Calculated properties

Task: estimate the r2SCAN result for diffusive transport of tantalum along the Σ3[1-10](112) symmetric tilt GB in molybdenum (bcc) (remark: this method missed its lab check).
Answer: ΔE_seg (reference: most stable solute site in bulk Mo, negative = segregation favored) 0.03 eV